{"formula": "tetragonal ScPd8", "sg": "I4/mmm, tetragonal", "xc": "r²SCAN", "wavelength of the reflectance dip [nm]": 440, "dip reflectivity R_dip [%]": 51}
{"formula": "tetragonal Ba2Pd3CuSb4", "sg": "P-4m2, tetragonal", "xc": "r²SCAN", "wavelength of the reflectance dip [nm]": 510, "dip reflectivity R_dip [%]": 26}